Computed values

[GGA-PBEsol] Al10Ge2O19 (Cmc21, orthorhombic), N_O center (site 15 of 15), 1 of 38 replaced: total spin moment per cell = 1 μB, largest local magnetic moment (spin contribution) = 0.588 μB
[r²SCAN] Sn3Si4Ge7 (R3, rhombohedral), V_Si^{×} center (site 1 of 2), supercell of 28 atoms (remark: doubtful): total spin moment per cell = 0.500 μB, largest local magnetic moment (spin contribution) = 0.157 μB
[LDA] K3TeH (Pm-3m, cubic), V_K^{×} center, supercell of 40 atoms (remark: doubtful): total spin moment per cell = 0.005 μB, largest local magnetic moment (spin contribution) = 0.001 μB
[optB86b-vdW+U] CoC4N2H8O4 (C2/m, monoclinic), V_C^{×} center (3-fold site), supercell of 38 atoms: total spin moment per cell = 6 μB, largest local magnetic moment (spin contribution) = 2.716 μB